Calculated properties

When a free-standing fluorite (Fm-3m) CeO2(100) slab with 6 cation layers (each surface carrying 3 added HF per 29 Å²) is calculated with one-shot HSE06 on r2SCAN+rVV10 orbitals and geometries (remark: not checked against measurements), the surface formation energy (mean of both faces, relative to the crystal and free HF at 0 K) is -1.10 J/m², the energy with respect to fluorite-type bulk (Fm-3m) and isolated HF molecules at 0 K is -336.0 meV per cation and the reaction energy per HF taken up by the bare film (negative if exothermic) is -1.597 eV.
We ran binary-encounter-Bethe (BEB) theory on G0W0 levels//ωB97X-D3(BJ) on gaseous Mo(CO)3(PH3) (name: tricarbonyl(phosphine)molybdenum) (remark: not checked against measurements) and found that its maximum of the total ionization cross section σ_ion(E) for electron collisions is 21.2 Å² and its E(σ_max) for electron-impact ionization is 76 eV.
When interstitial F at the coincidence interface of tetragonal MoSi2(110) with TiN(001) (one solute atom per 1.06 nm², with TiN strained 2.7% and -3.8% to fit a 6:12 surface-cell match at 1.7° rotation) is calculated with DFT-r2SCAN (remark: this method missed its lab check; an idealized interface, with no sites tried inside the TiN), the solute-induced change in the work of separation per solute atom in the Rice-Wang model, solute on the MoSi2 side after fracture (negative = embrittling) is -2.22 eV and the segregation-induced change in W_sep per unit area (solute staying on the MoSi2 fracture surface) is -0.33 J/m².
When the transfer of one hydrogen atom from CoH(PF3)4* to the surface, leaving Co(PF3)4*, on CoSi(100) (Co/Si-terminated, 2.6 preadsorbed N(CH3)2/nm²) (slab cell with a surface area of 1.56 nm²) is calculated with rev-vdW-DF2 (remark: this method missed its lab check on clean surfaces' barriers; it may split as it lands), the Ea from the adsorbed reactant is 0.38 eV.
When an O vacancy with added NH near the interface of HfO2/SiO2 on Si(001) (0.1 Å into the amorphous SiO2 from interface 1, the upper (001) face of Si against SiO2) is calculated with DFT-HSE06 (remark: one site in one model; shallow levels aren't counted), the thermodynamically stable charge state across the entire band gap of Si is 0.00 e.
When the etch step (*NH)2(*O)Si(OH) + HF(g) + H2O(g) → (*NH)2(*O)SiF + H2O(g) + H2O(g) (HF replacing OH, with H2O as the proton's relay) on amorphous Si2N2O surface bearing 1.7 NH2 groups, 3.4 OH groups and 3.4 NH groups per square nanometer (fourfold-coordinated Si, initially 1.62/1.66 Å from its O neighbors and 1.70/1.73 Å from its N neighbors, 1.62 Å bond dissociates, 1.18 nm² simulation cell) is calculated with r2SCAN+rVV10 (remark: not checked against measurements; its edge-sharing tetrahedra may be unusually reactive; one patch of a glass that a learned potential made; one site of one small amorphous model; the surface is metastable, as it has a lower form), the energy of the separated products relative to the separated reactants is -0.28 eV, the reaction energy from separated reactants to adsorbed products is -1.15 eV and the E_des (both gaseous products together) is 0.87 eV.
When a surface Ta atom (bonded to H and 5 N; 0.7 Å below the adsorbate-free surface's top heavy atom; one of 2 alike) beside intact adsorbed SiH2(NHtBu)2 on clean c-TaN(100) with a distorted structure (coverage 0.65 × 10¹⁴ cm⁻²) is calculated with PBEsol ΔSCF on r2SCAN+rVV10 geometries (remark: its lab check passed, but had no case like this; the thin slab distorts; the surface is metastable, as it has a lower form; the slab is probably too thin, so it may be 0.4 eV off), the ΔEB(Ta 4f7/2) relative to the substrate line is -0.34 eV.
When CH3/Al-terminated Al3Ta(110) with an C precoverage of 9.3 nm⁻² (slab cell with a surface area of 1.4 nm²) is calculated with rev-vdW-DF2 (remark: this method missed its lab check on clean surfaces; the surface itself rearranges; the layer rearranges into a lower form than its reference; the layer has a lower arrangement that the search missed; the search may have missed a lower arrangement of the layer; may include a further rebuilding of the surface), the adsorption energy, with more negative values meaning stronger binding is -2.69 eV.
When the reaction SiBr3N(CH3)2* → SiBr2N(CH3)2* + Br* on Si/Ti-terminated C54-TiSi2(131) (axes a < b < c) is calculated with harmonic transition-state theory on optB88-vdW//rev-vdW-DF2 (remark: the same calculation in rev-vdW-DF2 missed its lab check on barriers; no saddle was found on the path), the 200 °C forward rate constant, log10(k/s⁻¹) is 11.6, the 300 °C forward rate constant, log10(k/s⁻¹) is 11.8, the 400 °C forward rate constant, log10(k/s⁻¹) is 12.0 and the log10 of the reactive sticking coefficient at 300 °C is 0.0.
We ran binary-encounter-Bethe (BEB) theory on G0W0 levels//ωB97X-D3(BJ) on gaseous HtBu-amd (name: N,N'-di-tert-butylacetamidine) (remark: this method missed its lab check) and found that its maximum of the total ionization cross section σ_ion(E) for electron collisions is 34.0 Å².
We ran r2SCAN+rVV10 with HSE06 band edges on the point defect Sn_Se in rhombohedral indium monoselenide (Wyckoff 3a site, 3-fold coordinated by In, mean neighbour distance 2.65 Å) (remark: a further charge may be stable) and found that its maximum stable charge state is 2 e.
We ran ωB97X-D3(BJ) on the gas-phase abstraction Ni(EtCp)2 + CH3 → Ni(cyclo[C(CHCH3)CHCHCHCH])(EtCp) + CH4 (remark: spin-contaminated) and found that its doublet TS entropy relative to isolated reactants (T = 298 K, p = 1 bar) is -140.0 J/(mol K) and its zero-point energy correction to the activation enthalpy from separated reactants (doublet pathway) is -3.8 kJ/mol.
When the reaction CH3CH2I* → C2H5* + I* on Ir(111) precovered with 3.1 acac per nm² (1.61 nm² cell, acac: acetylacetonate) is calculated with RPBE//rev-vdW-DF2 (remark: the layer has a lower arrangement that the search missed; the layer rearranges into a higher form than its reference, and a lower one may exist; the search may have missed a lower arrangement of the layer; further bonds break past the saddle), the transition-state energy referenced to the vapor-phase reactant is 2.82 eV.
We ran HSE06 on r2SCAN geometries on 3C-SiC (space group F-43m) doped with 1.5×10²¹ cm⁻³ Be occupying 3.12% of the C sites (regular array of uncharged dopant atoms, r2SCAN-optimized cell of the undoped host, site point group -42m, spin-orbit effects omitted) (remark: not checked against measurements; another form is close in energy, and other methods may prefer it) and found that its doping-induced conduction band edge shift (aligned at the host cores) is 0.101 eV, its retained spectral weight at the conduction band minimum (CBM) is 96 %, its CBM weight on Be is 1.8 % and its minority-minus-majority spin splitting of the conduction band minimum (CBM) is 0.045 eV.
When the reaction Bi (adatom) + Ge (top layer) → Bi (top layer) + Ge (adatom) (incorporation of an adatom) on 2×1 reconstruction of the clean Ge(001) surface (in-plane supercell area 2.56 nm²) is calculated with HSE06-D3(BJ)//r2SCAN+rVV10 (remark: not checked against measurements), the incorporation energy (negative if favourable) is -0.22 eV.
We ran r2SCAN+rVV10 on the ligand transfer F* + Sn(acac)2 → acac* + SnF(acac), which hands acac to a top Hf atom (originally bonded to 5 F and 3 O) on fluorinated m-HfO2(-111) with 18.3 F/nm² (1.31 nm² slab cell) (remark: not checked against measurements; the starting site has a lower form; the surface is metastable, as it has a lower form) and found that its most strongly bound state energy found, relative to the isolated reactants is -2.71 eV and its ΔE_rxn from the most strongly bound state found to the separated products is 1.98 eV.